Computed values

At the PET-MAD-S 1.6+D3(BJ) (machine-learned potential) level, Mo1 O10 Si1 V2 in P4̄ shows a stiffness matrix element C44 of 32.65 GPa.

At the WC level, hexagonal diamond Si shows a stiffness matrix element C44 of 45.83 GPa, a Poisson's ratio from the Hill-averaged bulk and shear moduli of 0.234, a longitudinal wave speed cL in a polycrystal of 8.618 km/s, a polycrystalline transverse sound velocity of 5.082 km/s and an elastic-constant Debye temperature TD of 613.8 K. Experiment gives Si (Fd-3m) a longitudinal speed of sound of 8.47 km/s, a transverse speed of sound of 5.34 km/s and a Debye temperature of 640 K. Experiment gives Si (diamond, Fd-3m) a Poisson's ratio of 0.22 (single crystal).

At the PET-OMat-S (machine-learned potential) level, Au1 Ni1 Sb2 in P3̄m1 shows a stiffness matrix element C44 of 24.96 GPa, a Poisson's ratio from the Hill-averaged bulk and shear moduli of 0.355, a longitudinal wave speed cL in a polycrystal of 3.646 km/s, a polycrystalline transverse sound velocity of 1.727 km/s and an elastic-constant Debye temperature TD of 210.0 K.

At the PET-MAD-S 1.6 (machine-learned potential) level, Li1 Sb1 Te2 in P3̄m1 shows a stiffness matrix element C44 of 18.46 GPa, a Poisson's ratio from the Hill-averaged bulk and shear moduli of 0.259, a longitudinal wave speed cL in a polycrystal of 3.053 km/s, a polycrystalline transverse sound velocity of 1.741 km/s and an elastic-constant Debye temperature TD of 188.9 K.

According to SevenNet-0 (machine-learned potential), Ga5 P4 Sb1 in I4̄m2 has a stiffness matrix element C44 of 27.48 GPa.

At the r2SCAN+rVV10 level, Al1 N1 in P6̄m2 shows a stiffness matrix element C44 of 37.66 GPa.

According to rev-vdW-DF2, BiSbSe3 in R3m has a stiffness matrix element C44 of 26.11 GPa and a Poisson's ratio from the Hill-averaged bulk and shear moduli of 0.243.

According to LDA, Ga1 Ge2 Te2 Tl1 in R3m has a stiffness matrix element C44 of 14.00 GPa and a Poisson's ratio from the Hill-averaged bulk and shear moduli of 0.246.

According to rigid-ion Morse (force field), Mg4 O5 Zn1 in I4/mmm has a stiffness matrix element C44 of 108.4 GPa.

According to PET-MAD-S 1.6 (machine-learned potential), Cl1 H1 Li2 in R3̄m has a stiffness matrix element C44 of 18.05 GPa.

At the PBEsol level, O6 Pb2 Ti1 Zr1 in P4mm shows a stiffness matrix element C44 of 29.55 GPa, a Poisson's ratio from the Hill-averaged bulk and shear moduli of 0.324, a longitudinal wave speed cL in a polycrystal of 4.671 km/s, a polycrystalline transverse sound velocity of 2.384 km/s and an elastic-constant Debye temperature TD of 333.7 K.

At the SevenNet-0 (machine-learned potential) level, C3 Hf2 Sc1 in P3̄m1 shows a stiffness matrix element C44 of 151.0 GPa.